Calculated properties

Crystal, Space group, Functional, Result
Sc₃Cu₂In₃, P6̄2m, r2SCAN meta-GGA, number of 3d electrons per scandium atom in filled states 1.9; occupied Sc 3d band centre relative to E_F -1.78 eV; number of 3d electrons per copper atom in filled states 9.7; occupied Cu 3d band centre relative to E_F -3.49 eV; number of 5s electrons per indium atom in filled states 1.2; occupied In 5s band centre relative to E_F -5.92 eV
LaRh₅SnP₂, P4/mmm, r2SCAN meta-GGA, number of 5s electrons per tin atom in filled states 1.3; occupied Sn 5s band centre relative to E_F -8.43 eV; number of 5p electrons per tin atom in filled states 2.6; occupied Sn 5p band centre relative to E_F -3.66 eV; number of 3p electrons per phosphorus atom in filled states 3.4; occupied P 3p band centre relative to E_F -4.98 eV